Relaxed structures from a DFT study of an adatom of Au on free-standing monolayer MoSi2N4

They can include metastable forms and reference structures, such as a clean host or a free molecule. Learned potentials proposed many of the starting structures, and made any amorphous part.

A slab (AuMo36N144Si72, charge +2, net moment 1 μB), relaxed in r2SCAN+rVV10:
253
Lattice="17.3378 0 0 -8.6689 15.015 0 0 0 23" pbc="T T F"
N 1.445 0.834 6.98
N 4.334 0.834 6.983
N 7.224 0.834 6.984
N 10.114 0.834 6.984
N 13.003 0.834 6.98
N 15.893 0.834 6.98
N 0 3.337 6.98
N 2.89 3.337 6.983
N 5.779 3.337 6.984
N 8.669 3.337 6.984
N 11.558 3.337 6.983
N 14.448 3.337 6.98
N -1.445 5.84 6.981
N 1.445 5.839 6.984
N 4.335 5.839 6.984
N 7.224 5.839 6.984
N 10.114 5.839 6.984
N 13.003 5.839 6.984
N -2.89 8.342 6.983
N 0 8.342 6.983
N 2.89 8.341 6.984
N 5.779 8.341 6.984
N 8.669 8.341 6.984
N 11.558 8.341 6.984
N -4.335 10.844 6.983
N -1.445 10.844 6.983
N 1.445 10.844 6.983
N 4.335 10.844 6.983
N 7.224 10.844 6.983
N 10.113 10.844 6.983
N -5.779 13.346 6.981
N -2.89 13.347 6.983
N 0 13.347 6.983
N 2.889 13.346 6.981
N 5.779 13.346 6.98
N 8.669 13.346 6.98
Si 0.001 1.669 7.457
Si 2.89 1.669 7.462
Si 5.779 1.669 7.464
Si 8.669 1.669 7.464
Si 11.558 1.669 7.462
Si 14.448 1.669 7.457
Si -1.445 4.171 7.458
Si 1.445 4.171 7.462
Si 4.335 4.171 7.464
Si 7.224 4.171 7.464
Si 10.113 4.171 7.464
Si 13.003 4.171 7.462
Si -2.89 6.674 7.463
Si 0 6.674 7.463
Si 2.89 6.673 7.464
Si 5.78 6.673 7.464
Si 8.669 6.673 7.464
Si 11.558 6.673 7.464
Si -4.335 9.176 7.464
Si -1.445 9.176 7.463
Si 1.445 9.176 7.464
Si 4.335 9.175 7.464
Si 7.224 9.175 7.464
Si 10.114 9.175 7.464
Si -5.779 11.678 7.462
Si -2.89 11.678 7.463
Si 0 11.678 7.463
Si 2.89 11.678 7.462
Si 5.78 11.678 7.462
Si 8.669 11.678 7.462
Si -7.223 14.18 7.458
Si -4.334 14.181 7.462
Si -1.445 14.181 7.463
Si 1.445 14.181 7.462
Si 4.334 14.18 7.458
Si 7.224 14.18 7.457
N 0.001 1.669 9.202
N 2.888 1.67 9.206
N 5.779 1.669 9.207
N 8.669 1.669 9.207
N 11.56 1.67 9.206
N 14.447 1.669 9.202
N -1.445 4.171 9.202
N 1.446 4.169 9.206
N 4.334 4.171 9.207
N 7.224 4.171 9.207
N 10.114 4.171 9.207
N 13.003 4.169 9.206
N -2.89 6.672 9.205
N 0 6.672 9.205
N 2.89 6.672 9.207
N 5.78 6.673 9.207
N 8.669 6.673 9.207
N 11.558 6.672 9.207
N -4.335 9.175 9.206
N -1.445 9.175 9.206
N 1.446 9.175 9.206
N 4.336 9.176 9.207
N 7.224 9.176 9.207
N 10.113 9.176 9.207
N -5.78 11.679 9.205
N -2.89 11.679 9.206
N 0.001 11.678 9.206
N 2.891 11.678 9.205
N 5.782 11.679 9.206
N 8.667 11.679 9.206
N -7.224 14.181 9.202
N -4.335 14.182 9.205
N -1.445 14.182 9.206
N 1.446 14.182 9.205
N 4.334 14.181 9.202
N 7.224 14.179 9.202
Mo 0.002 -0.001 10.439
Mo 2.89 0.001 10.445
Mo 5.779 0 10.446
Mo 8.669 0 10.446
Mo 11.559 0 10.445
Mo 14.447 -0.001 10.439
Mo -1.445 2.504 10.439
Mo 1.445 2.503 10.448
Mo 4.334 2.503 10.448
Mo 7.224 2.503 10.447
Mo 10.114 2.503 10.448
Mo 13.003 2.503 10.448
Mo -2.89 5.005 10.445
Mo 0.001 5.005 10.445
Mo 2.89 5.005 10.448
Mo 5.779 5.005 10.448
Mo 8.669 5.005 10.448
Mo 11.558 5.005 10.448
Mo -4.335 7.507 10.447
Mo -1.445 7.507 10.446
Mo 1.445 7.507 10.447
Mo 4.335 7.507 10.448
Mo 7.224 7.507 10.448
Mo 10.113 7.507 10.448
Mo -5.78 10.01 10.446
Mo -2.89 10.01 10.446
Mo 0 10.01 10.446
Mo 2.89 10.01 10.446
Mo 5.78 10.01 10.448
Mo 8.669 10.01 10.448
Mo -7.225 12.512 10.445
Mo -4.335 12.513 10.446
Mo -1.445 12.513 10.446
Mo 1.445 12.513 10.446
Mo 4.335 12.512 10.445
Mo 7.224 12.512 10.448
N -0.017 1.659 11.689
N 2.888 1.667 11.69
N 5.779 1.668 11.689
N 8.669 1.668 11.689
N 11.56 1.667 11.69
N 14.465 1.659 11.689
N -1.445 4.167 11.686
N 1.443 4.17 11.69
N 4.334 4.17 11.69
N 7.224 4.171 11.689
N 10.114 4.17 11.69
N 13.005 4.17 11.69
N -2.889 6.672 11.688
N 0 6.672 11.688
N 2.889 6.673 11.689
N 5.779 6.673 11.689
N 8.669 6.673 11.689
N 11.559 6.673 11.689
N -4.335 9.176 11.687
N -1.445 9.175 11.687
N 1.445 9.176 11.687
N 4.335 9.176 11.689
N 7.224 9.176 11.69
N 10.114 9.176 11.689
N -5.78 11.679 11.687
N -2.89 11.679 11.687
N 0 11.678 11.687
N 2.891 11.679 11.687
N 5.779 11.68 11.69
N 8.669 11.68 11.69
N -7.227 14.183 11.686
N -4.336 14.181 11.687
N -1.445 14.181 11.687
N 1.446 14.181 11.687
N 4.338 14.183 11.686
N 7.224 14.201 11.69
Si 0.048 1.697 13.399
Si 2.904 1.671 13.426
Si 5.783 1.669 13.427
Si 8.666 1.669 13.427
Si 11.544 1.671 13.426
Si 14.4 1.697 13.399
Si -1.445 4.18 13.418
Si 1.454 4.181 13.427
Si 4.338 4.173 13.428
Si 7.224 4.171 13.428
Si 10.11 4.173 13.428
Si 12.994 4.181 13.427
Si -2.89 6.677 13.426
Si 0.001 6.677 13.426
Si 2.892 6.676 13.428
Si 5.78 6.673 13.429
Si 8.668 6.673 13.428
Si 11.557 6.676 13.428
Si -4.334 9.176 13.427
Si -1.445 9.177 13.426
Si 1.444 9.176 13.427
Si 4.333 9.172 13.428
Si 7.224 9.171 13.428
Si 10.115 9.172 13.427
Si -5.776 11.676 13.426
Si -2.889 11.678 13.426
Si -0.001 11.678 13.426
Si 2.887 11.676 13.426
Si 5.775 11.664 13.426
Si 8.673 11.664 13.426
Si 7.224 14.125 13.399
Si -7.216 14.176 13.417
Si -4.331 14.18 13.426
Si -1.445 14.18 13.426
Si 1.441 14.18 13.426
Si 4.327 14.176 13.417
N 1.448 0.834 13.919
N 4.337 0.833 13.916
N 7.224 0.833 13.913
N 10.111 0.833 13.915
N 13 0.834 13.919
N 0.001 3.34 13.92
N 2.89 3.337 13.917
N 5.78 3.336 13.914
N 8.668 3.336 13.914
N 11.558 3.337 13.916
N 14.447 3.34 13.92
N -1.445 5.839 13.914
N 1.445 5.842 13.916
N 4.334 5.84 13.914
N 7.224 5.839 13.914
N 10.114 5.84 13.914
N 13.003 5.842 13.916
N -2.889 8.342 13.912
N 0 8.342 13.912
N 2.889 8.342 13.914
N 5.779 8.341 13.914
N 8.67 8.341 13.914
N 11.56 8.342 13.913
N -4.334 10.844 13.912
N -1.445 10.844 13.911
N 1.444 10.844 13.912
N 4.332 10.842 13.916
N 7.224 10.843 13.917
N 10.116 10.842 13.915
N -5.78 13.347 13.913
N -2.889 13.346 13.912
N 0 13.346 13.912
N 2.89 13.347 13.913
N 5.777 13.343 13.919
N 8.671 13.343 13.919
N 15.893 0.835 13.953
Au 15.895 0.854 16.02

A slab (AuMo36N144Si72, charge +1), relaxed in r2SCAN+rVV10:
253
Lattice="17.3378 0 0 -8.6689 15.015 0 0 0 23" pbc="T T F"
N 1.446 0.834 6.975
N 4.335 0.835 6.979
N 7.224 0.835 6.979
N 10.114 0.835 6.979
N 13.003 0.834 6.975
N 15.893 0.834 6.974
N 0 3.337 6.975
N 2.89 3.337 6.978
N 5.779 3.337 6.979
N 8.669 3.337 6.979
N 11.558 3.337 6.978
N 14.448 3.337 6.975
N -1.445 5.84 6.976
N 1.445 5.839 6.979
N 4.335 5.839 6.979
N 7.224 5.839 6.979
N 10.114 5.839 6.979
N 13.003 5.839 6.979
N -2.89 8.342 6.978
N 0 8.342 6.978
N 2.89 8.342 6.979
N 5.78 8.342 6.979
N 8.669 8.342 6.979
N 11.558 8.342 6.979
N -4.334 10.844 6.978
N -1.445 10.844 6.978
N 1.445 10.844 6.978
N 4.335 10.844 6.979
N 7.224 10.844 6.978
N 10.114 10.844 6.979
N -5.779 13.346 6.977
N -2.889 13.347 6.978
N 0 13.347 6.978
N 2.889 13.346 6.977
N 5.779 13.346 6.975
N 8.669 13.346 6.975
Si 0.001 1.669 7.459
Si 2.89 1.669 7.465
Si 5.78 1.669 7.467
Si 8.669 1.669 7.467
Si 11.558 1.669 7.465
Si 14.447 1.669 7.459
Si -1.445 4.172 7.461
Si 1.445 4.171 7.465
Si 4.335 4.171 7.467
Si 7.224 4.171 7.467
Si 10.113 4.171 7.467
Si 13.003 4.171 7.465
Si -2.89 6.674 7.466
Si 0 6.674 7.466
Si 2.89 6.673 7.467
Si 5.78 6.673 7.468
Si 8.669 6.673 7.468
Si 11.558 6.673 7.467
Si -4.334 9.176 7.467
Si -1.445 9.176 7.466
Si 1.445 9.176 7.467
Si 4.335 9.175 7.467
Si 7.224 9.175 7.467
Si 10.114 9.175 7.467
Si -5.779 11.678 7.466
Si -2.889 11.678 7.466
Si 0 11.678 7.466
Si 2.889 11.678 7.466
Si 5.779 11.678 7.465
Si 8.669 11.678 7.465
Si -7.223 14.18 7.461
Si -4.334 14.181 7.466
Si -1.445 14.181 7.467
Si 1.444 14.181 7.466
Si 4.334 14.18 7.461
Si 7.224 14.18 7.46
N 0.002 1.669 9.199
N 2.889 1.67 9.205
N 5.779 1.669 9.205
N 8.669 1.669 9.205
N 11.56 1.67 9.205
N 14.446 1.669 9.199
N -1.445 4.172 9.201
N 1.446 4.169 9.205
N 4.334 4.171 9.206
N 7.224 4.171 9.206
N 10.114 4.171 9.206
N 13.002 4.169 9.205
N -2.89 6.673 9.204
N 0 6.673 9.204
N 2.89 6.673 9.205
N 5.78 6.673 9.206
N 8.669 6.673 9.206
N 11.558 6.673 9.205
N -4.335 9.176 9.205
N -1.445 9.176 9.204
N 1.445 9.176 9.205
N 4.335 9.176 9.205
N 7.224 9.176 9.206
N 10.113 9.176 9.205
N -5.78 11.678 9.204
N -2.89 11.678 9.204
N 0 11.678 9.204
N 2.89 11.678 9.204
N 5.781 11.678 9.205
N 8.667 11.678 9.205
N -7.223 14.18 9.201
N -4.335 14.181 9.204
N -1.445 14.181 9.205
N 1.445 14.181 9.204
N 4.333 14.18 9.201
N 7.224 14.179 9.199
Mo 0.001 0 10.439
Mo 2.89 0 10.447
Mo 5.78 0 10.448
Mo 8.669 0 10.448
Mo 11.558 0 10.447
Mo 14.447 0 10.439
Mo -1.445 2.504 10.439
Mo 1.446 2.503 10.449
Mo 4.335 2.503 10.449
Mo 7.224 2.503 10.449
Mo 10.114 2.503 10.449
Mo 13.002 2.503 10.449
Mo -2.889 5.006 10.447
Mo 0 5.006 10.446
Mo 2.89 5.005 10.449
Mo 5.779 5.005 10.449
Mo 8.669 5.005 10.449
Mo 11.558 5.005 10.449
Mo -4.335 7.508 10.448
Mo -1.445 7.508 10.448
Mo 1.445 7.508 10.448
Mo 4.335 7.507 10.449
Mo 7.224 7.507 10.449
Mo 10.114 7.507 10.449
Mo -5.779 10.01 10.448
Mo -2.889 10.01 10.448
Mo 0 10.01 10.448
Mo 2.89 10.01 10.448
Mo 5.779 10.01 10.449
Mo 8.669 10.01 10.449
Mo -7.223 12.512 10.447
Mo -4.334 12.513 10.448
Mo -1.445 12.512 10.448
Mo 1.445 12.513 10.448
Mo 4.334 12.512 10.447
Mo 7.224 12.512 10.449
N -0.017 1.659 11.689
N 2.888 1.667 11.693
N 5.779 1.668 11.693
N 8.669 1.668 11.693
N 11.56 1.667 11.693
N 14.465 1.659 11.689
N -1.445 4.168 11.689
N 1.443 4.17 11.693
N 4.334 4.171 11.693
N 7.224 4.171 11.693
N 10.114 4.171 11.693
N 13.005 4.17 11.693
N -2.889 6.673 11.692
N 0 6.673 11.692
N 2.889 6.673 11.693
N 5.779 6.673 11.693
N 8.669 6.673 11.693
N 11.559 6.673 11.693
N -4.334 9.176 11.692
N -1.445 9.176 11.692
N 1.445 9.176 11.692
N 4.334 9.176 11.693
N 7.224 9.176 11.693
N 10.114 9.176 11.693
N -5.78 11.679 11.692
N -2.89 11.678 11.692
N 0 11.678 11.692
N 2.89 11.679 11.692
N 5.779 11.68 11.693
N 8.669 11.68 11.693
N -7.227 14.183 11.689
N -4.335 14.181 11.692
N -1.445 14.181 11.692
N 1.446 14.181 11.692
N 4.337 14.183 11.689
N 7.224 14.201 11.689
Si 0.047 1.696 13.398
Si 2.904 1.672 13.426
Si 5.783 1.669 13.428
Si 8.666 1.669 13.428
Si 11.545 1.672 13.426
Si 14.401 1.696 13.399
Si -1.445 4.18 13.418
Si 1.454 4.181 13.426
Si 4.339 4.173 13.428
Si 7.224 4.172 13.429
Si 10.11 4.173 13.428
Si 12.994 4.181 13.426
Si -2.89 6.677 13.426
Si 0.001 6.677 13.426
Si 2.892 6.676 13.428
Si 5.78 6.673 13.429
Si 8.668 6.673 13.429
Si 11.556 6.676 13.428
Si -4.334 9.176 13.427
Si -1.445 9.177 13.427
Si 1.444 9.176 13.427
Si 4.333 9.173 13.428
Si 7.224 9.171 13.428
Si 10.115 9.173 13.428
Si -5.776 11.676 13.426
Si -2.889 11.678 13.427
Si -0.001 11.678 13.427
Si 2.887 11.676 13.426
Si 5.775 11.665 13.426
Si 8.673 11.665 13.426
Si 7.224 14.126 13.399
Si -7.217 14.177 13.418
Si -4.331 14.18 13.426
Si -1.445 14.18 13.427
Si 1.441 14.18 13.426
Si 4.327 14.177 13.418
N 1.449 0.834 13.923
N 4.337 0.833 13.922
N 7.224 0.833 13.921
N 10.111 0.833 13.922
N 13 0.834 13.923
N 15.893 0.835 13.943
N 0.002 3.34 13.923
N 2.891 3.337 13.922
N 5.78 3.337 13.922
N 8.668 3.337 13.922
N 11.557 3.337 13.923
N 14.446 3.34 13.923
N -1.445 5.839 13.92
N 1.445 5.842 13.922
N 4.335 5.84 13.922
N 7.224 5.839 13.922
N 10.114 5.84 13.922
N 13.003 5.842 13.922
N -2.889 8.342 13.92
N 0 8.342 13.92
N 2.889 8.342 13.921
N 5.779 8.341 13.922
N 8.669 8.341 13.922
N 11.559 8.342 13.921
N -4.334 10.844 13.92
N -1.445 10.844 13.92
N 1.444 10.844 13.92
N 4.332 10.842 13.922
N 7.224 10.843 13.923
N 10.116 10.842 13.922
N -5.78 13.347 13.92
N -2.889 13.346 13.92
N 0 13.346 13.92
N 2.89 13.347 13.92
N 5.777 13.344 13.924
N 8.671 13.344 13.924
Au 15.894 0.842 16.026

A slab (AuMo36N144Si72, net moment 1 μB), relaxed in r2SCAN+rVV10:
253
Lattice="17.3378 0 0 -8.6689 15.015 0 0 0 23" pbc="T T F"
N 1.444 0.834 6.615
N 4.334 0.834 6.617
N 7.224 0.835 6.616
N 10.114 0.834 6.617
N 13.004 0.834 6.615
N 15.893 0.841 6.594
N 0 3.339 6.613
N 2.889 3.336 6.617
N 5.779 3.337 6.616
N 8.669 3.337 6.616
N 11.558 3.336 6.617
N 14.448 3.339 6.613
N -1.445 5.84 6.613
N 1.445 5.839 6.615
N 4.335 5.839 6.616
N 7.224 5.839 6.616
N 10.113 5.839 6.616
N 13.003 5.839 6.615
N -2.89 8.342 6.613
N 0 8.342 6.613
N 2.89 8.341 6.615
N 5.78 8.342 6.617
N 8.668 8.342 6.617
N 11.558 8.341 6.615
N -4.333 10.843 6.613
N -1.445 10.844 6.613
N 1.443 10.844 6.613
N 4.333 10.843 6.613
N 7.224 10.845 6.615
N 10.115 10.843 6.613
N -5.777 13.346 6.613
N -2.89 13.347 6.615
N 0 13.347 6.615
N 2.887 13.346 6.613
N 5.773 13.343 6.594
N 8.674 13.343 6.594
Si -0.002 1.669 7.108
Si 2.888 1.667 7.113
Si 5.779 1.669 7.112
Si 8.669 1.669 7.112
Si 11.56 1.667 7.113
Si 14.45 1.669 7.108
Si -1.445 4.172 7.108
Si 1.444 4.171 7.111
Si 4.334 4.17 7.112
Si 7.224 4.171 7.112
Si 10.114 4.17 7.112
Si 13.003 4.171 7.111
Si -2.89 6.674 7.109
Si 0 6.674 7.109
Si 2.89 6.673 7.111
Si 5.779 6.674 7.112
Si 8.668 6.674 7.112
Si 11.558 6.673 7.111
Si -4.334 9.176 7.109
Si -1.445 9.176 7.109
Si 1.444 9.176 7.109
Si 4.334 9.176 7.111
Si 7.224 9.178 7.113
Si 10.114 9.176 7.111
Si -5.778 11.678 7.108
Si -2.889 11.678 7.109
Si -0.001 11.678 7.109
Si 2.888 11.678 7.108
Si 5.778 11.68 7.108
Si 8.67 11.68 7.108
Si -7.225 14.179 7.108
Si -4.335 14.181 7.111
Si -1.445 14.181 7.111
Si 1.445 14.181 7.111
Si 4.335 14.179 7.108
Si 7.224 14.181 7.07
N -0.004 1.674 8.843
N 2.886 1.666 8.848
N 5.778 1.669 8.847
N 8.67 1.669 8.847
N 11.562 1.666 8.848
N 14.452 1.674 8.843
N -1.445 4.175 8.843
N 1.444 4.171 8.846
N 4.334 4.17 8.847
N 7.224 4.171 8.847
N 10.114 4.17 8.847
N 13.004 4.171 8.846
N -2.89 6.675 8.844
N 0 6.675 8.844
N 2.89 6.673 8.845
N 5.78 6.674 8.847
N 8.668 6.674 8.847
N 11.558 6.673 8.845
N -4.333 9.175 8.844
N -1.445 9.176 8.843
N 1.443 9.175 8.844
N 4.334 9.176 8.846
N 7.224 9.18 8.848
N 10.114 9.176 8.846
N -5.776 11.676 8.843
N -2.888 11.677 8.844
N -0.002 11.677 8.844
N 2.886 11.676 8.843
N 5.772 11.679 8.843
N 8.675 11.679 8.843
N -7.222 14.175 8.843
N -4.335 14.18 8.846
N -1.445 14.181 8.845
N 1.445 14.18 8.846
N 4.332 14.175 8.843
N 7.224 14.181 8.795
Mo 5.779 0 10.089
Mo 8.669 0 10.089
Mo -1.445 2.508 10.087
Mo 1.439 2.503 10.089
Mo 4.331 2.501 10.091
Mo 7.224 2.502 10.09
Mo 10.117 2.501 10.091
Mo 13.009 2.503 10.089
Mo -2.89 5.008 10.087
Mo 0 5.008 10.087
Mo 2.889 5.005 10.089
Mo 5.779 5.005 10.09
Mo 8.669 5.005 10.09
Mo 11.559 5.005 10.089
Mo -4.334 7.508 10.088
Mo -1.445 7.509 10.088
Mo 1.444 7.508 10.088
Mo 4.334 7.508 10.089
Mo 7.224 7.511 10.091
Mo 10.114 7.507 10.089
Mo -5.777 10.009 10.087
Mo -2.889 10.009 10.088
Mo -0.001 10.009 10.088
Mo 2.887 10.009 10.087
Mo 5.776 10.015 10.089
Mo 8.672 10.015 10.089
Mo -7.219 12.51 10.087
Mo -4.333 12.511 10.087
Mo -1.445 12.512 10.088
Mo 1.443 12.511 10.087
Mo 4.329 12.51 10.087
Mo 7.224 12.536 10.076
Mo -5.782 15.01 10.089
Mo 2.892 15.01 10.089
Mo 5.799 15.003 10.076
Mo 8.649 15.003 10.076
N 7.224 14.181 11.21
N -0.014 1.663 11.33
N 2.883 1.665 11.333
N 5.778 1.667 11.333
N 8.67 1.667 11.333
N 11.565 1.665 11.333
N 14.462 1.663 11.33
N -1.445 4.175 11.329
N 1.444 4.172 11.329
N 4.333 4.17 11.333
N 7.224 4.171 11.334
N 10.115 4.17 11.333
N 13.004 4.172 11.329
N -2.889 6.675 11.332
N -0.001 6.675 11.332
N 2.889 6.674 11.332
N 5.779 6.675 11.333
N 8.669 6.675 11.333
N 11.559 6.674 11.332
N -4.333 9.176 11.332
N -1.445 9.176 11.332
N 1.443 9.176 11.332
N 4.333 9.176 11.329
N 7.224 9.183 11.333
N 10.115 9.176 11.329
N -5.776 11.676 11.329
N -2.889 11.677 11.332
N -0.001 11.677 11.332
N 2.886 11.676 11.329
N 5.777 11.693 11.33
N 8.671 11.693 11.33
N -7.236 14.172 11.33
N -4.334 14.18 11.329
N -1.445 14.18 11.332
N 1.444 14.18 11.329
N 4.346 14.172 11.33
Si -0.014 1.644 13.064
Si 14.462 1.644 13.065
Si 2.882 1.664 13.069
Si 5.777 1.667 13.068
Si 8.671 1.667 13.068
Si 11.565 1.664 13.069
Si -1.445 4.164 13.066
Si 1.44 4.165 13.065
Si 4.332 4.17 13.068
Si 7.224 4.171 13.069
Si 10.115 4.17 13.068
Si 13.008 4.165 13.065
Si -2.889 6.672 13.067
Si -0.001 6.671 13.067
Si 2.889 6.674 13.067
Si 5.779 6.676 13.068
Si 8.669 6.676 13.068
Si 11.559 6.674 13.067
Si -4.336 9.177 13.067
Si -1.445 9.176 13.067
Si 1.446 9.177 13.067
Si 4.337 9.182 13.065
Si 7.224 9.184 13.069
Si 10.111 9.182 13.065
Si -5.785 11.682 13.066
Si -2.892 11.679 13.067
Si 0.002 11.679 13.067
Si 2.895 11.682 13.066
Si 5.793 11.703 13.065
Si 8.655 11.703 13.065
Si -7.252 14.181 13.065
Si -4.342 14.18 13.065
Si -1.445 14.18 13.067
Si 1.452 14.18 13.065
Si 4.362 14.181 13.065
N 1.438 0.83 13.564
N 4.331 0.833 13.561
N 7.224 0.834 13.563
N 10.117 0.833 13.561
N 13.01 0.83 13.564
N 15.893 0.84 13.617
N -0.001 3.327 13.551
N 2.887 3.334 13.561
N 5.778 3.336 13.564
N 8.669 3.336 13.564
N 11.561 3.334 13.561
N 14.449 3.327 13.551
N -1.445 5.836 13.561
N 1.444 5.836 13.561
N 4.334 5.839 13.563
N 7.224 5.84 13.564
N 10.114 5.839 13.563
N 13.003 5.836 13.561
N -2.89 8.341 13.562
N 0 8.341 13.562
N 2.892 8.343 13.561
N 5.78 8.345 13.561
N 8.668 8.345 13.561
N 11.556 8.343 13.561
N -4.338 10.846 13.561
N -1.445 10.845 13.562
N 1.448 10.846 13.561
N 4.342 10.85 13.551
N 10.106 10.85 13.551
N 7.224 10.852 13.564
N -2.892 13.348 13.561
N 0.002 13.348 13.561
N 5.774 13.344 13.617
N 8.673 13.344 13.617
N -5.788 13.351 13.551
N 2.898 13.351 13.551
Si 7.224 14.181 14.154
Au 7.225 14.183 16.406
